Computed values

Formula  Case  Theory  Remark  Result
amorphous indium gallium zinc oxide with an atomic ratio of In:Ga:Zn = 1:4:1  O atom (neighbours Ga at 1.84 Å (which has 4 O), Ga at 1.87 Å (4 O), Zn at 2.00 Å (4 O), In at 2.34 Å (5 O)), defect-free, melt-quenched sample 5, broadened by 1 eV, energy scale aligned to the experimental peak of ZnO  r2SCAN with a full core hole  not checked against measurements; a learned potential made the glass  O K-edge XAS peak cross-section (1st of 2 peaks) 1.05 Mb; O K-edge absorption cross section at the 2nd of 2 peaks 1.05 Mb
amorphous In-Zn oxide (In:Zn = 1:1)  O atom (neighbours Zn at 1.97 Å (which has 4 O), Zn at 2.02 Å (4 O), In at 2.15 Å (5 O), In at 2.32 Å (5 O)), defect-free, quenched sample 5, 1 eV broadening, energy scale calibrated to ZnO's measured peak  LAK with a full core hole on r2SCAN geometries  not checked against measurements; a learned potential made the glass  O K-edge XAS peak cross-section (1st of 3 peaks) 1.00 Mb; O K-edge absorption cross section at the 2nd of 3 peaks 0.84 Mb; maximum cross-section of the 3rd of 3 peaks in the O K-edge absorption spectrum 0.49 Mb
a-InGaZnO4 cooled at a rate of 3 × 10¹² K/s  O atom (neighbours Ga at 1.82 Å (which has 4 O), Ga at 1.83 Å (4 O), Zn at 2.00 Å (4 O)), defect-free, melt-quenched sample 7, broadened by 1 eV, energy scale aligned to the experimental peak of ZnO  r2SCAN with half a core hole  not checked against measurements; a learned potential made the glass  O K-edge XAS peak cross-section (1st of 2 peaks) 1.04 Mb; O K-edge absorption cross section at the 2nd of 2 peaks 1.08 Mb
amorphous indium gallium zinc oxide with an atomic ratio of In:Ga:Zn = 5:1:6  O atom (neighbours Zn at 1.96 Å (which has 4 O), Zn at 1.98 Å (4 O), Zn at 2.03 Å (5 O), In at 2.14 Å (5 O)), defect-free, melt-quenched sample 7, broadened by 1 eV, energy scale aligned to the experimental peak of ZnO  LAK with a full core hole on r2SCAN geometries  not checked against measurements; a learned potential made the glass  O K-edge XAS peak cross-section (1st of 2 peaks) 1.48 Mb; O K-edge absorption cross section at the 2nd of 2 peaks 0.57 Mb
amorphous In-Zn oxide (In:Zn = 1:3)  O atom (neighbours Zn at 1.92 Å (which has 4 O), Zn at 1.94 Å (5 O), In at 2.12 Å (5 O), In at 2.23 Å (6 O)), defect-free, quenched sample 7, 1 eV broadening, energy scale calibrated to ZnO's measured peak  r2SCAN with a full core hole  not checked against measurements; a learned potential made the glass  O K-edge XAS peak cross-section (1st of 2 peaks) 1.02 Mb; O K-edge absorption cross section at the 2nd of 2 peaks 0.97 Mb
indium zinc oxide (amorphous, 5 In per 1 Zn)  O atom (neighbours In at 2.11 Å (which has 6 O), Zn at 2.14 Å (5 O), In at 2.15 Å (5 O), In at 2.20 Å (6 O)), defect-free, melt-quenched sample 4, broadened by 1 eV, energy scale aligned to the experimental peak of ZnO  r2SCAN with a full core hole  not checked against measurements; a learned potential made the glass  O K-edge XAS peak cross-section (1st of 2 peaks) 1.05 Mb; O K-edge absorption cross section at the 2nd of 2 peaks 0.79 Mb
gallium zinc oxide (amorphous, 1 Ga per 2 Zn)  O atom (neighbours Ga at 1.81 Å (which has 4 O), Zn at 1.91 Å (4 O), Zn at 1.93 Å (4 O); 3.76 Å from the defect) at an O vacancy (charge 0; the missing O was bonded to 2 Ga and 1 Zn; nearest metals Ga at 1.6 Å, Ga at 1.6 Å, Zn at 2.9 Å, Zn at 3.4 Å and Zn at 3.4 Å), broadened by 1 eV, energy scale aligned to the experimental peak of ZnO  r2SCAN with half a core hole  not checked against measurements; a learned potential made the glass; includes a lasting rearrangement of the glass  O K-edge XAS peak cross-section (1st of 2 peaks) 1.45 Mb; O K-edge absorption cross section at the 2nd of 2 peaks 0.49 Mb
indium gallium oxide (amorphous, 2 In per 1 Ga)  O atom (neighbours Ga at 2.13 Å (which has 6 O), In at 2.14 Å (6 O), In at 2.18 Å (7 O), In at 2.23 Å (6 O)), defect-free, melt-quenched sample 2, broadened by 1 eV, energy scale aligned to the experimental peak of ZnO  r2SCAN with a full core hole  not checked against measurements; a learned potential made the glass  O K-edge XAS peak cross-section (1st of 3 peaks) 1.02 Mb; O K-edge absorption cross section at the 2nd of 3 peaks 0.91 Mb; maximum cross-section of the 3rd of 3 peaks in the O K-edge absorption spectrum 0.84 Mb
indium gallium oxide (amorphous, 1 In per 1 Ga)  O atom (neighbours Ga at 1.88 Å (which has 4 O), Ga at 1.98 Å (5 O), In at 2.20 Å (5 O), In at 2.61 Å (5 O); 2.25 Å from the defect) at an O vacancy (charge 0; the missing O was bonded to 3 In and 1 Ga; nearest metals In at 1.7 Å, In at 2.0 Å, In at 2.4 Å, Ga at 2.4 Å and Ga at 3.4 Å), broadened by 1 eV, energy scale aligned to the experimental peak of ZnO  r2SCAN with a full core hole  not checked against measurements; a learned potential made the glass  O K-edge XAS peak cross-section (1st of 3 peaks) 0.84 Mb; O K-edge absorption cross section at the 2nd of 3 peaks 1.01 Mb; maximum cross-section of the 3rd of 3 peaks in the O K-edge absorption spectrum 0.34 Mb
amorphous In-Ga-Zn oxide (In:Ga:Zn = 10:1:1)  O atom (of a hydroxyl; neighbours Zn at 1.93 Å (which has 5 O), In at 2.08 Å (6 O); H at 0.996 Å; 1.0 Å from the defect) at interstitial H (charge +1; as a hydroxyl; nearest metals In at 2.6 Å, In at 2.6 Å, Zn at 2.7 Å, In at 2.8 Å and In at 3.3 Å), 1 eV broadening, energy scale calibrated to ZnO's measured peak  r2SCAN with half a core hole  not checked against measurements; a learned potential made the glass  O K-edge XAS peak cross-section (1st of 3 peaks) 0.83 Mb; O K-edge absorption cross section at the 2nd of 3 peaks 1.01 Mb; maximum cross-section of the 3rd of 3 peaks in the O K-edge absorption spectrum 0.87 Mb
indium zinc oxide (amorphous, 2 In per 1 Zn)  O atom (of a hydroxyl; neighbours Zn at 1.91 Å (which has 4 O), In at 2.30 Å (6 O); H at 0.976 Å; 0.98 Å from the defect) at interstitial H (charge +1; as a hydroxyl; nearest metals Zn at 2.4 Å, In at 2.6 Å, In at 2.8 Å, In at 2.9 Å and In at 3.0 Å), broadened by 1 eV, energy scale aligned to the experimental peak of ZnO  r2SCAN with half a core hole  not checked against measurements; a learned potential made the glass; the structure isn't a minimum in HSE06  O K-edge XAS peak cross-section (1st of 3 peaks) 0.94 Mb; O K-edge absorption cross section at the 2nd of 3 peaks 1.07 Mb; maximum cross-section of the 3rd of 3 peaks in the O K-edge absorption spectrum 1.09 Mb
amorphous indium gallium zinc oxide with an atomic ratio of In:Ga:Zn = 2:1:3  O atom (neighbours Ga at 1.84 Å (which has 4 O), Zn at 2.00 Å (5 O), Zn at 2.05 Å (4 O), Ga at 2.14 Å (5 O)), defect-free, melt-quenched sample 7, broadened by 1 eV, energy scale aligned to the experimental peak of ZnO  r2SCAN with half a core hole  not checked against measurements; a learned potential made the glass  O K-edge XAS peak cross-section (1st of 3 peaks) 0.83 Mb; O K-edge absorption cross section at the 2nd of 3 peaks 0.71 Mb; maximum cross-section of the 3rd of 3 peaks in the O K-edge absorption spectrum 1.19 Mb
indium zinc oxide (amorphous, 1 In per 5 Zn)  O atom (neighbours Zn at 1.90 Å (which has 4 O), Zn at 1.92 Å (4 O), Zn at 2.00 Å (3 O), Zn at 2.00 Å (4 O); 2.61 Å from the defect) at an O vacancy (charge 0; the missing O was bonded to 4 Zn; nearest metals Zn at 1.6 Å, Zn at 1.7 Å, Zn at 1.8 Å, Zn at 2.5 Å and In at 3.0 Å), broadened by 1 eV, energy scale aligned to the experimental peak of ZnO  LAK with a full core hole on r2SCAN geometries  not checked against measurements; a learned potential made the glass; it may ionize in a larger cell  O K-edge XAS peak cross-section (1st of 3 peaks) 0.84 Mb; O K-edge absorption cross section at the 2nd of 3 peaks 1.06 Mb; maximum cross-section of the 3rd of 3 peaks in the O K-edge absorption spectrum 0.35 Mb
amorphous Ga-Zn oxide (Ga:Zn = 5:1)  O atom (neighbours Ga at 1.85 Å (which has 4 O), Ga at 1.86 Å (4 O), Ga at 2.04 Å (5 O)), defect-free, quenched sample 7, 1 eV broadening, energy scale calibrated to ZnO's measured peak  r2SCAN with half a core hole  not checked against measurements; a learned potential made the glass  O K-edge XAS peak cross-section (1st of 3 peaks) 1.05 Mb; O K-edge absorption cross section at the 2nd of 3 peaks 1.13 Mb; maximum cross-section of the 3rd of 3 peaks in the O K-edge absorption spectrum 0.57 Mb
amorphous indium gallium zinc oxide with an atomic ratio of In:Ga:Zn = 3:2:1  O atom (neighbours Ga at 1.92 Å (which has 4 O), In at 2.27 Å (6 O), Zn at 2.28 Å (5 O), In at 2.33 Å (6 O), In at 2.51 Å (6 O)), defect-free, melt-quenched sample 5, broadened by 1 eV, energy scale aligned to the experimental peak of ZnO  r2SCAN with a full core hole  not checked against measurements; a learned potential made the glass  O K-edge XAS peak cross-section (1st of 4 peaks) 1.07 Mb; O K-edge absorption cross section at the 2nd of 4 peaks 0.79 Mb; maximum cross-section of the 3rd of 4 peaks in the O K-edge absorption spectrum 0.82 Mb; O K-edge XAS peak cross-section (peak 4 of 4) 0.54 Mb
amorphous In-Ga-Zn oxide (In:Ga:Zn = 2:1:1)  O atom (neighbours Zn at 1.99 Å (which has 4 O), Zn at 2.04 Å (4 O), In at 2.11 Å (4 O), In at 2.23 Å (6 O)), defect-free, quenched sample 8, 1 eV broadening, energy scale calibrated to ZnO's measured peak  r2SCAN with half a core hole  not checked against measurements; a learned potential made the glass  absorption cross-section at the only O K-edge peak 1.51 Mb
non-crystalline Ga2O3  O atom (of a hydroxyl; neighbours Ga at 1.85 Å (which has 4 O), Ga at 1.93 Å (5 O); H at 1.021 Å; 1.02 Å from the defect) at interstitial H (charge +1; as a hydroxyl; nearest metals Ga at 2.3 Å, Ga at 2.3 Å, Ga at 2.5 Å, Ga at 2.5 Å and Ga at 3.1 Å), broadened by 1 eV, energy scale aligned to the experimental peak of ZnO  r2SCAN with a full core hole  not checked against measurements; a learned potential made the glass  O K-edge XAS peak cross-section (1st of 4 peaks) 0.77 Mb; O K-edge absorption cross section at the 2nd of 4 peaks 1.02 Mb; maximum cross-section of the 3rd of 4 peaks in the O K-edge absorption spectrum 1.29 Mb; O K-edge XAS peak cross-section (peak 4 of 4) 0.46 Mb
gallium zinc oxide (amorphous, 2 Ga per 1 Zn)  O atom (neighbours Ga at 1.87 Å (which has 4 O), Ga at 1.89 Å (4 O), Ga at 1.95 Å (5 O)), defect-free, melt-quenched sample 4, broadened by 1 eV, energy scale aligned to the experimental peak of ZnO  LAK with a full core hole on r2SCAN geometries  not checked against measurements; a learned potential made the glass  O K-edge XAS peak cross-section (1st of 2 peaks) 1.19 Mb; O K-edge absorption cross section at the 2nd of 2 peaks 0.93 Mb